Computed values

HSE06 (relaxed in HSE06) run on interstitial O in amorphous In-Ga-Zn oxide (In:Ga:Zn = 3:1:1), at a site where it rests at charge 0 as a peroxide ion, with O bonded to Ga at 1.89 Å, In at 2.23 Å, and O bonded to Zn at 2.03 Å, In at 2.24 Å (remark: a learned potential made the glass; not checked against measurements, and a related check on crystals missed; one site in one model) finished: transition level below conduction band (0/-1) = -0.13 eV, transition level below conduction band (-1/-2) = 1.14 eV, transition level above valence band (0/-2) = 1.85 eV, transition level above valence band (0/-1) = 2.49 eV, transition level above valence band (-1/-2) = 1.22 eV
HSE06 (partly with r²SCAN force constants) + T-matrix and Boltzmann transport run on GaAs (gallium(III) arsenide), bromine-on-arsenic substitution, charge +2, no free-carrier scattering (remark: the same calculation in r2SCAN missed its lab check on dopants that give free carriers; the defect's scattering is probably a little low) finished: lattice thermal conductivity at 300 K (1e17 defects/cm³) = 46.1 W/(m K), lattice thermal conductivity at 300 K (1e18 defects/cm³) = 45.6 W/(m K), lattice thermal conductivity at 300 K (1e19 defects/cm³) = 41.3 W/(m K), lattice thermal conductivity at 300 K (1e20 defects/cm³) = 25.5 W/(m K), lattice thermal conductivity at 300 K (1e21 defects/cm³) = 10.0 W/(m K)
B3LYP-D4/C-PCM run on first transition state in the aqueous cleavage of the Si-N bond of Si(NH2)3-NHSiH3 (a cluster model of silicon nitride) by OH⁻ with N(CH3)4⁺, 3 further explicit waters, etchant at 1 mol/L, its parts already together, associative path; at this point: Si-O forms finished: Si-N distance (bond to the leaving group) = 1.732 Å, magnitude of the imaginary frequency = 86 cm-1, Si-O distance (forming bond) = 2.723 Å, angle between the forming bond and the bond to the leaving group = 78 degrees
LAK + Boltzmann transport with a constant mean free path run on hexagonal ZrP in P63/mmc, r2SCAN structure (remark: the same calculation in r2SCAN missed its lab check) finished: apparent carrier density from the size of the mean Hall coefficient at 295 K = 0.622 ×10²² cm⁻³, Hall mobility at 295 K per nm of mean free path = 4.06 cm²/(V s)